Simulation summary

Co5Al4Ge (space group P4/mmm); DFT (PBEsol); shear modulus 97 GPa; Young's modulus 250 GPa
half-Heusler YNiBi (space group F-43m); r2SCAN+rVV10; shear modulus 57 GPa; Young's modulus 141 GPa
C15 Ni₂Gd; DFT (r2SCAN); shear modulus 49 GPa; Young's modulus 131 GPa
rhombohedral YOF; r2SCAN+rVV10; shear modulus 71 GPa; Young's modulus 185 GPa
moissanite-6H (SiC); DFT (r2SCAN); shear modulus 203 GPa; Young's modulus 469 GPa [experiment: shear modulus = 183 GPa (α (mainly 6H), ceramic, pressureless sintered with B, residual graphite, density 3.163 g/cm3, ultrasonic wave speeds), Young's modulus = 410 GPa (α (mainly 6H), ceramic, 99.3% dense, sintered with 3700 ppm B, minor graphite)]
ZnSmPO (space group R-3m, No. 166); DFT (r2SCAN); shear modulus 60 GPa; Young's modulus 151 GPa
BaCoPO₄F (space group P2₁2₁2₁, No. 19); r2SCAN+U; shear modulus 36 GPa; Young's modulus 93 GPa
TaSe4 (space group C2/c); r2SCAN+rVV10; shear modulus 17 GPa; Young's modulus 43 GPa
BiS2 (space group C2/m); r2SCAN+D4; shear modulus 19 GPa; Young's modulus 49 GPa
Sc6MnBi2 (space group P-62m); DFT (PBEsol); shear modulus 47 GPa; Young's modulus 115 GPa
TiBi₂O₅ (space group Cmc2₁, No. 36); DFT (r2SCAN); shear modulus 39 GPa; Young's modulus 88 GPa
CuHf₂Si₂ (space group C2/m, No. 12); DFT (r2SCAN); shear modulus 101 GPa; Young's modulus 250 GPa
sylvanite (AuAgTe₄); r2SCAN+rVV10; shear modulus 21 GPa; Young's modulus 52 GPa
Sc4GaS3 (space group P63/mmc); DFT (r2SCAN); shear modulus 58 GPa; Young's modulus 144 GPa
rutile-type IrO₂; DFT (r2SCAN); shear modulus 109 GPa; Young's modulus 290 GPa
16H polytype of CdI₂ (space group P6₃mc, No. 186); r2SCAN+rVV10; shear modulus 9 GPa; Young's modulus 24 GPa [experiment: CdI2 (CdI2 type, P-3m1): shear modulus = 8.51 GPa (298 K, Hill average from single-crystal constants, Brillouin scattering)]